Crystal; Functional; Remark; Result
H-transfer step from adsorbed CH3C(O)CC(CH3)O to the Mo(110) surface, CH3C(O)CC(CH3)O* → CH3C(O)CC(CH2)O* + H*; harmonic transition-state theory on r²SCAN+rVV10//rev-vdW-DF2; the same calculation in rev-vdW-DF2 missed its lab check on barriers; "log10 of the rate constant of the forward reaction in s⁻¹ at 200 °C 7.1; log10 of the rate constant of the forward reaction in s⁻¹ at 300 °C 8.0; log10 of the rate constant of the forward reaction in s⁻¹ at 400 °C 8.6; log₁₀(k_−1/s⁻¹), reverse step, per site with θ = 1 for each reacting adsorbate, T = 300 °C 4.8"
reaction HI* + Cl* → HCl* + I* on Ru(0001); harmonic transition-state theory on rev-vdW-DF2; "this method missed its lab check on barriers; a lower minimum lies just before the saddle"; "log₁₀(k1/s⁻¹), forward step, per site with θ = 1 for each adsorbed reactant, T = 200 °C 12.5; log₁₀(k1/s⁻¹), forward step, per site with θ = 1 for each adsorbed reactant, T = 300 °C 12.5; log₁₀(k1/s⁻¹), forward step, per site with θ = 1 for each adsorbed reactant, T = 400 °C 12.5"